{"formula": "a-InGaZnO₄ (cooling rate 270 K/ps)", "case": "H atom (of a hydroxyl; nearest O at 0.977 and 1.81 Å; its O has Zn at 2.15 Å (which has 3 O), In at 2.18 Å (6 O), In at 2.37 Å (5 O)) at interstitial H (charge -1; as a hydroxyl; nearest metals Ga at 2.4 Å, In at 2.5 Å, Zn at 2.5 Å, In at 2.8 Å and In at 2.8 Å)", "xc": "HSE06 on r2SCAN geometries", "remark": "such values missed their lab check, which had only other elements; a learned potential made the glass; metals trap two of the electrons, and in HSE06 such forms are almost never as stable as charge +1; includes a lasting rearrangement of the glass", "²H quadrupole coupling constant C_Q [MHz]": 0.257, "asymmetry parameter η of the electric field gradient tensor": 0.03}